Computed values

crystal	symmetry	case	method	remark	result
rhombohedral ferric fluoride	-	-	PBEsol+DMFT	not the ground state	long-time d-shell moment in the paramagnet (maximum over sites) 4.799 Bohr magnetons; largest unscreened (instantaneous) d-shell local moment 4.818 Bohr magnetons
Br1 Mg1 P1 Se2	C2/m	-	GGA-PBEsol	-	bulk modulus 27 GPa
Al2 Pt1 Ti1	Fm3̄m	-	r2SCAN meta-GGA	doubtful	maximum local spin moment 1.603 Bohr magnetons
Br1 Cl2 F4 I1 K4	Amm2	(001) plane strained biaxially by -3%	GGA-PBEsol	without LO-TO splitting	highest optical phonon frequency at Γ 366 cm-1